Calculated properties

r2SCAN run on InGaZnO4 in the amorphous phase, O atom (bonded to 1 Ga and 3 Zn; 2.44 Å from the defect) at an O vacancy holding one H (charge -1; as H on metal; the missing O was bonded to 3 In and 1 Zn; nearest metals Zn at 1.5 Å, Zn at 1.7 Å, Zn at 1.8 Å, Zn at 2.4 Å and Zn at 3.2 Å) (remark: not checked against measurements; a learned potential made the glass; metals trap two of the electrons, and in HSE06 such forms are almost never as stable as charge +1; includes a lasting rearrangement of the glass; without the cell's charged background, about 0.2 eV higher per unit of positive charge; with the core hole its sign may differ) finished: initial-state O 1s binding-energy shift (relative to its element's mean in the defect-free film) = 0.87 eV, initial-state O 1s binding-energy shift (relative to the same atom without the defect) = 0.40 eV